* Ga3AlNAs3 (Pmm2): DFT (r2SCAN) cell volume per atom 19 Å^3/atom
* AlVO4 (aluminium vanadate) (F-43m): DFT-PBEsol K_0 97 GPa